Simulation summary

compound  case  method  remark  result
amorphous SiO₂ surface model (OH coverage = 4.1 nm⁻²)  band of the Si-O stretch of OH bonded to Si (mixed with the motion of the slab's own bonds; 4 modes per cell) at the reacting site before the step O-H* + SiMe2(NMe2)2 → O-SiMe(NMe2)2* + CH4, A_cell = 1.5 nm²  r²SCAN+rVV10  not checked against measurements; one small patch, and a learned potential made the glass  IIR per cell (E ⊥ surface) 270 km/mol
Si(100)-(2×1):H with one H bonded to each Si of every dimer  band of the antisymmetric Si-Cl stretch of Cl bonded to Si (2 modes per cell) at the reacting site after the step Si-H* + SiCl4 → Si-SiCl3* + HCl, A_cell = 1.2 nm²  DFT (PBEsol)  not checked against measurements; the product may have lower forms  IIR per cell (E ⊥ surface) 3.8 km/mol
hydroxyl-terminated monoclinic HfO₂(1̄11) with 2.3 terminal and 2.3 bridged OH per nm²  band of the bend of OH bonded to two Hf (the higher in wavenumber of 2 such; 3 modes per cell) at the reacting site before the step O-H* + HfI4 → O-HfI3* + HI, A_cell = 1.3 nm²  DFT (PBEsol)  not checked against measurements; rough, from few k-points  integrated IR absorption intensity per cell, summed over both in-plane polarisations 350 km/mol
hydroxylated MgO(111), with 13.1 bridging OH per nm²  band of the antisymmetric deformation of CH3 bonded to Si (6 modes per cell) at the reacting site after the step O-H* + SiMe3(NMe2) → O-SiMe3* + HNMe2, A_cell = 0.9 nm²  rev-vdW-DF2  not checked against measurements; the product may have lower forms  IIR per cell (E ⊥ surface) 6.1 km/mol